non-crystalline HfO2 confined between the (001) faces of two Ti3AlC electrodes, Ti atom (bonded to 1 N at 2.01 Å, 1 O at 2.01 Å, 1 C at 2.08 Å and 2 Al at 2.89 to 3.11 Å; bonded to the added N; in the electrode's outer plane) at interstitial N (0.3 Å outside the electrode's outer plane) in a stack by LAK ΔSCF on r2SCAN geometries (remark: atoms' shifts narrowly missed their lab check; one small model of the interface; the stack's own moments are left out) -> Ti 2p binding energy shift with respect to the same atom without the defect 0.25 eV
monoclinic hafnium oxide (#14), Mg_Hf-Ti_Hf pair, charge -2, atom: Ti with 7 O at 1.80 to 2.37 Å, part of the defect by PBEsol ΔSCF on r2SCAN geometries (remark: such values missed their lab check, which had only other elements) -> ΔEB(Ti 2p) relative to Ti_Hf (q = 0) -0.58 eV
rutile TiO2 (P42/mnm), Mg on Ti's site next to a vacancy of O, charge 0, atom: Ti with 5 O at 1.77 to 1.93 Å, 2.3 Å from the defect by HSE06 ΔSCF on r2SCAN geometries (remark: such values missed their lab check, which had only other elements) -> EB(Ti 2p) − EB(Ti 2p, perfect crystal) -0.39 eV
amorphous HfO2 between TiN(001) electrodes, Ti atom (bonded to 5 N at 1.98 to 2.17 Å and 1 F at 2.03 Å; bonded to the added F; in the electrode's outer plane) at interstitial F (1.7 Å into the amorphous HfO2 from the electrode's outer plane) in a stack by r2SCAN ΔSCF (remark: atoms' shifts narrowly missed their lab check; one small model of the interface; the stack has a lower, rebuilt form; includes a wider rearrangement of the stack; atoms move off their sites) -> Ti 2p binding energy shift with respect to the same atom without the defect -0.07 eV